Computed values

An O atom (bonded to 2 In and 1 Ga; 2.82 Å from the defect) at interstitial H (charge +1; as a hydroxyl; nearest metals In at 2.6 Å, In at 2.8 Å, In at 2.9 Å, In at 3.0 Å and Ga at 3.1 Å) in amorphous oxide with a metal composition of In:Ga:Zn = 2:2:1 was studied in HSE06 on r²SCAN geometries (remark: such values missed their lab check; a learned potential made the glass), where its quadrupole coupling C_Q of ¹⁷O equals 5.04 MHz.
Within HSE06 ΔSCF on r²SCAN+rVV10 geometries, a Hf atom (in a molecule with no bond to the surface; bonded to 12 C) of intact adsorbed HfCp2Me2 on amorphous SiO2 with 4.1 OH groups/nm² (surface coverage 0.69 nm⁻²) (remark: not checked against measurements; one small patch, and a learned potential made the glass; the surface is metastable, as it has a lower form; less sure for a transition metal in a compound) is found to have a core-level Hf 4f7/2 binding-energy shift (relative to Hf bonded to 12 C in gaseous HfCp2Me2) of -0.18 eV.
Within scalar-relativistic MP2, a neutral Sb atom interacting with a neutral Au atom in vacuum (zero of energy at infinitely separated atoms, lowest electronic state obtained) (remark: not checked against measurements) is found to have an interaction energy (0.9 Å apart) of 524.0 eV, an interaction energy (1 Å apart) of 333.1 eV, an interaction energy (1.1 Å apart) of 215.1 eV, an interaction energy (1.2 Å apart) of 139.4 eV, an interaction energy (1.3 Å apart) of 89.11 eV and an interaction energy (1.4 Å apart) of 56.23 eV.
Within DFT-PBEsol, the La adatom on Al/La-terminated C15 Al2La(111) (most stable of the surface-atom displacements tried in the original surface cell) (remark: the same calculation in r2SCAN missed its lab check on pure metals' adatoms) is found to have a migration barrier of 1.28 eV.
Within optB88-vdW//rev-vdW-DF2, the reaction Ta(CH3O)2(NH3)* → Ta(CH3OH)(CH3O)(NH2)* on N-terminated ε-TaN(10-11) (remark: the same calculation in rev-vdW-DF2 missed its lab check) is found to have an activation barrier from the adsorbed reactant of 1.26 eV.
chlorine transfer from adsorbed SiCl3OCH(CH2N(CH3)2)(CH3) to the Ni/Si-terminated NiSi(111) surface leaving adsorbed SiCl2OCH(CH2N(CH3)2)(CH3) was studied in harmonic transition-state theory on RPBE//rev-vdW-DF2 (remark: it probably has a faster way to split; the reactant is unbound in this method, so this means little), where its log10 of the forward rate constant in s⁻¹ (200 °C) equals -0.4, its log10 of the forward rate constant in s⁻¹ (300 °C) equals 1.9 and its log10 of the forward rate constant in s⁻¹ (400 °C) equals 3.5.
acetylacetone (enol) adsorbed on hydroxylated monoclinic HfO2(001), with 7.6 bridging OH per nm² (coverage 0.95 per nm², reacted: split into C5H7O2 (on Hf) and H (on O), 1 O-H bond opened) was studied in HSE06-D3//r²SCAN+rVV10 (remark: not checked against measurements; other products may be lower), where its reactive adsorption energy from the gas (negative if exothermic) equals -1.45 eV.
Within optB88-vdW//rev-vdW-DF2, loss of H from cyclo[C(CH(CH3)2)CH2CH2C(CH3)CHCH]* to the surface, giving cyclo[C(CH(CH3)2)CHCH2C(CH3)CHCH]* + H*, on Ru(10-15) (remark: the same calculation in rev-vdW-DF2 missed its lab check) is found to have an activation barrier from the adsorbed reactant of 0.24 eV and an energy of the transition state relative to the gas-phase reactant of -2.94 eV.
Within DFT-r2SCAN, a N–N defect pair (N_{i}–N_{i}) in 4H-SiC (4H polytype, charge 0, C1 symmetry, local vibrational mode: the 2nd highest of 5 found about its light atoms, shared by the defect's N and N) is found to have a share of the mode's kinetic energy (on the defect's N with the longer distance to its nearest C) of 0.48, a share of the mode's kinetic energy (on a C 1.43 Å from the defect's N) of 0.17, a share of the mode's kinetic energy (on a C 1.46 Å from the defect's N) of 0.16, a share of the mode's kinetic energy (on the defect's N with the shorter distance to its nearest C) of 0.13, a share of the mode's kinetic energy (on a Si 1.66 Å from the defect's N) of 0.04 and an angle of the motion from the c axis (for the defect's N with the longer distance to its nearest C) of 59 degrees.
a neutral Sc atom interacting with a neutral Ti atom in vacuum (spin treatment: unrestricted, state: lowest found) was studied in scalar-relativistic r²SCAN, where its expectation value of S² (0.5 Å apart) equals 0.75, its expectation value of S² (0.6 Å apart) equals 0.75, its expectation value of S² (0.7 Å apart) equals 0.75, its expectation value of S² (0.8 Å apart) equals 0.75, its expectation value of S² (0.9 Å apart) equals 0.75 and its expectation value of S² (1 Å apart) equals 3.76.
Ir(111) with an adlayer of Al atoms (A = 1.03 nm²) was studied in RPBE//rev-vdW-DF2 (remark: not checked against measurements), where its mean formation energy per adsorbate (1.0 per nm², against Al(s)) equals -0.91 eV, its mean formation energy per adsorbate (3.9 per nm², against Al(s)) equals -1.04 eV, its mean formation energy per adsorbate (5.8 per nm², against Al(s)) equals -1.08 eV, its mean formation energy per adsorbate (7.8 per nm², against Al(s)) equals -1.06 eV, its mean formation energy per adsorbate (9.7 per nm², against Al(s)) equals -1.05 eV and its mean formation energy per adsorbate (11.6 per nm², against Al(s)) equals -1.03 eV.
single Sn atom on freestanding pristine monolayer 1T-PtSe2 (at its adsorption site) was studied in r²SCAN+rVV10 (remark: this method missed its lab check), where its distance from the sheet's mid-plane equals 3.23 Å.
Hf0.5Zr0.5O2:In,Ta (3.12 and 3.12 cat%, respectively) in the monoclinic P21/c phase (zero stress, one Hf15Zr15InTaO64 special quasirandom structure (SQS)) was studied in r²SCAN+rVV10, where its mean Bader charge of In equals 2.04 e, its mean Bader charge of Hf equals 2.72 e, its mean Bader charge of Zr equals 2.68 e, its mean Bader charge of Ta equals 3.04 e and its mean Bader charge of O equals -1.35 e.
Within PBE0-D3(BJ), the gas-phase reaction CoI2 → CoI + I (remark: not checked against measurements; spin-orbit coupling is treated only roughly) is found to have a reaction enthalpy at 298 K of 285.6 kJ/mol and a reaction entropy at 298 K and 1 bar of 122 J/(mol K).
Within r²SCAN+rVV10, Al0.75Sc0.25N:Zr with compensating cation vacancies, layered hexagonal with the layers fixed flat, cation-site fractions 18.8% Zr and 6.25% vacant (zero stress, one Al24Sc12Zr9N48 special quasirandom structure (SQS)) (remark: not checked against measurements) is found to have a lattice constant a of 3.494 Å and a lattice constant c of 4.414 Å.
Within optB88-vdW on rev-vdW-DF2 geometries, an ordered monolayer of the carboxylic acid C9H18O2 (R-COOH → RCOO* + H*, R = octyl, H* on a surface anion) on pristine (101) face of TiO2 in the anatase structure (2.58 molecules/nm², 1 per cell) (remark: not checked against measurements) is found to have a reaction energy per molecule (from the uncoated surface and the gas, negative if favourable) of -2.23 eV.
a neutral Cl atom interacting with a neutral Sn atom in vacuum (lowest state found, impact parameter b = 0, vs. Ecm) was studied in scalar-relativistic PBE0 (remark: not checked against measurements), where its distance of closest approach (at 1 eV) equals 1.794 Å, its distance of closest approach (at 3 eV) equals 1.727 Å, its distance of closest approach (at 10 eV) equals 1.579 Å, its distance of closest approach (at 30 eV) equals 1.368 Å, its distance of closest approach (at 100 eV) equals 1.076 Å and its distance of closest approach (at 300 eV) equals 0.819 Å.
A Cl atom (in Cl3Hf; bonded to Hf, and to La of the surface) of the adsorbed product of the step HfCl4 → HfCl3* + Cl* on bare hexagonal La2O3(0001) (coverage 0.83 per nm²) was studied in HSE06 ΔSCF on r²SCAN+rVV10 geometries (remark: its lab check passed, but had no case like this; the product may have lower forms; a little less sure, as it converged slowly), where its core-level Cl 2p3/2 binding energy (from the vacuum level of the adsorbate-free surface, calibrated to one measured line) equals 203.45 eV.
Within HSE06 on r²SCAN+rVV10 geometries, the polar Pca2₁ phase of ZrO2 with 9.38 cat.% Pb and compensating vacancies on 4.69% of O sites (σ = 0, one Zr29Pb3O61 SQS supercell, coherent polarization reversal with polar/spacer layer exchange) is found to have a theoretical band gap (at the transition state) of 4.08 eV.
the aqueous equilibrium C5H2F6O2 ⇌ C5HF6O2⁻ + H⁺ (ligand, in any protonation state: hexafluoroacetylacetonate) was studied in ωB97M-V/C-PCM//B3LYP-D4 with no outer waters and a literature proton hydration energy (remark: the same calculation in ωB97M-V/SMD missed its lab check), where its pKa at 25 °C equals 0.1.
Within scalar-relativistic r²SCAN, an isolated pair of neutral Mn and Rh atoms (lowest electronic state found, classical scattering by the repulsive part of the potential, by centre-of-mass energy) (remark: not checked against measurements) is found to have a momentum-transfer cross section (at 100 eV) of 3.68 Å², a momentum-transfer cross section (at 300 eV) of 2.38 Å², a momentum-transfer cross section (at 1000 eV) of 1.36 Å² and a momentum-transfer cross section (at 3000 eV) of 0.727 Å².
The reaction [C4H9S]* + MoO2Cl2 → Cl* + [C4H9S]MoO2Cl at a full inhibitor layer of butanethiol (bound by BuSH + OH* → C4H9S* + H2O; 4.1 per nm²), less one molecule per cell, on a-WO3 with 4.1 OH/nm² (W native oxide model) (1.46 nm² periodic slab, gas held at 10 Pa) was studied in transition-state theory on optB88-vdW//r²SCAN+rVV10 (remark: not checked against measurements; from a constrained structure, not a true saddle; in the adsorbed product the ligand only bridges to the surface; one patch of a glass that a learned potential made; other bonds change too; with estimated vibrations), where its log10 of the reverse rate constant in s⁻¹ (400 °C) equals 10.3.
[RuO2F(OH)2]⁻ in aqueous solution (trigonal bipyramidal, S = 0) was studied in B3LYP-D4/C-PCM with 12 explicit outer waters (remark: a closed shell was kept, though an open one is lower), where its mean bond length from Ru to F equals 2.083 Å, its mean bond length from Ru to oxo equals 1.683 Å, its mean bond length from Ru to hydroxide equals 1.918 Å, its number of hydrogen bonds donated to the outer waters equals 2 and its number of hydrogen bonds accepted from the outer waters equals 6.
Within rev-vdW-DF2//r²SCAN+rVV10, hydroxylated rutile SnO2(110), with 4.7 terminal OH and 4.7 bridging OH per nm², after adsorbing 3.1 HCl per nm² (cell area 1.29 nm²) (remark: sensitive to the slab's thickness) is found to have a shift of the vacuum level from the unmodified surface (against the potential deep in the slab) of 0.43 eV.